V2AlC MAX phase (P63/mmc), N substituting for C, 1 in 8; r²SCAN+D3(BJ)-ATM; energy of substitution -1.29 eV
(11-20)-oriented CuPt-ordered GaInAs<sub>2</sub> surface (No. 160), 6.2 Å film; GGA-PBEsol; electron affinity (EA) 4.71 eV
Li2Si (R-3m), neutral Si vacancy, 24-atom cell; r²SCAN+D3(BJ); average DOS within approximately ±0.4 eV of the Fermi level 0.252 states/eV per atom
(001)-oriented WTa<sub>2</sub>Si<sub>6</sub> surface (No. 21), 19.6 Å film; GGA-PBE; average DOS within approximately ±0.2 eV of the Fermi level 0.489 states/eV per atom
(010)-oriented TiZrO<sub>4</sub> surface (No. 7), 9.8 Å film; DFT-LDA; ionisation energy 7.91 eV
Cs<sub>3</sub>SbAsI<sub>9</sub> (No. 156); GGA-PBEsol; average volume per atom 42.4 A^3/atom
HfTaN2 (P-6m2), (11-20) surface, 6.0 Å film; DFT-LDA; WF 3.82 eV
WSi<sub>2</sub>, (001)-oriented film, about 12 Å thick, with As for the outermost Si; r²SCAN; average DOS within approximately ±0.2 eV of the Fermi level 0.640 states/eV per atom